First-principles data

Task: estimate the r²SCAN+rVV10 result for wurtzite AlN with 8.33% Li and 16.7% Hf on the cation sublattice (stress-free, one quasi-random Al36Hf8Li4N48 cell) (remark: the same calculation in HSE06 missed its lab check).
Answer: calculated band gap (counting any defect levels) 2.0 eV

Task: estimate the DFT (LDA) result for rock-salt MgO with 4 Ga for Mg and 2 Mg vacancies per 16 formula units (lowest arrangement found, stress-free, space group C2/m) (remark: not checked against measurements).
Answer: calculated band gap 3.9 eV

Q: What does HSE06 on r²SCAN+rVV10 geometries give for polar o-HfO₂ with 6.25% of the cations replaced by Ti ((001) film at 0% biaxial strain, one quasi-random Hf30Ti2O64 cell) (remark: not checked against measurements)?
A: The calculated band gap (counting any defect levels) is 4.7 eV.

Task: estimate the DD-PBE0 on r²SCAN+rVV10 geometries result for a perovskite SrZrO₃ supercell of 8 formula units with 1 Zr replaced by Al and another 1 by Nb (lowest arrangement found, stress-free, space group P-1) (remark: not checked against measurements).
Answer: calculated band gap 4.8 eV

Q: What does HSE06 on r²SCAN+rVV10 geometries give for 4L GaSe (AbbA BccB CaaC AccA stacking) (sites lettered from the bottom, anions in capitals) (remark: not checked against measurements)?
A: The calculated band gap is 2.1 eV.

Q: What does HSE06 on r²SCAN+rVV10 geometries give for polar orthorhombic (Pca21) ZrO2 with La on 6.25% of the cation sites, Sc on 6.25% of the cation sites and compensating vacancies on 3.12% of the O sites (stress-free, one quasi-random Zr28La2Sc2O62 cell, lowest unconstrained path found for polarization reversal in 32 formula units) (remark: a more distorted form of the stress-free polar phase is lower; the saddle is unconfirmed)?
A: The calculated band gap (at the transition state) is 5.1 eV.

Q: What does HSE06 on r²SCAN+rVV10 geometries give for tetragonal (P42/nmc) HfO2 with Ca on 6.25% of the cation sites and Nb on 12.5% of the cation sites (stress-free, one quasi-random Hf26Nb4Ca2O64 cell) (remark: not checked against measurements; the tetragonal cell is distorted, and is tetragonal only on average)?
A: The calculated band gap (counting any defect levels) is 4.6 eV.

Q: What does HSE06 on r²SCAN+rVV10 geometries give for a T-phase GeI₂ homobilayer with parallel AA stacking (sites lettered from the bottom, anions in capitals) (remark: not checked against measurements)?
A: The calculated band gap is 2.7 eV.

Task: estimate the r²SCAN+rVV10 result for polar orthorhombic (Pca21) ZrO2 with Y on 6.25% of the cation sites and V on 6.25% of the cation sites (stress-free, one quasi-random Zr28Y2V2O64 cell) (remark: not checked against measurements).
Answer: calculated band gap (counting any defect levels) 2.2 eV

Task: estimate the HSE06 on r²SCAN+rVV10 geometries result for polar orthorhombic (Pca21) Hf0.5Zr0.5O2 with Sr on 3.12% of the cation sites and compensating vacancies on 1.56% of the O sites (clamped to the polar phase's (001) plane at +1% biaxial strain, in its own lowest orientation, one quasi-random Zr16Hf15SrO63 cell) (remark: not checked against measurements).
Answer: calculated band gap (counting any defect levels) 5.2 eV

Q: What does DFT (LDA) give for layered hexagonal (held flat) ZnS with Mg on 16.7% of the cation sites (stress-free, one quasi-random Zn40Mg8S48 cell) (remark: the same calculation in HSE06 missed its lab check)?
A: The calculated band gap (counting any defect levels) is 1.3 eV.

Task: estimate the r²SCAN+rVV10 result for perovskite SrHfO3 with 6 Sn for Hf in 8 formula units (one quasi-random cell, stress-free, space group P-1) (remark: not checked against measurements).
Answer: calculated band gap 3.4 eV

Task: estimate the HSE06 on r²SCAN+rVV10 geometries result for the tetragonal phase of ZrO₂ (space group P42/nmc) with N and Cl substituted on 3.12% and 3.12% of the anion sites, respectively (stress-free, Zr32O60N2Cl2 cell) (remark: not checked against measurements; the tetragonal cell is distorted, and is tetragonal only on average).
Answer: calculated band gap (counting any defect levels) 5.1 eV

Task: estimate the HSE06 on r²SCAN+rVV10 geometries result for Hf₀.₅Zr₀.₅O₂:Sc (Pca2₁, 12.5% cation-site substitution, 3.12% of O sites vacant for charge balance) ((001) film at 0% biaxial strain, one quasi-random Hf14Zr14Sc4O62 cell, lowest unconstrained path found for polarization reversal in 32 formula units).
Answer: calculated band gap (at the transition state) 5.4 eV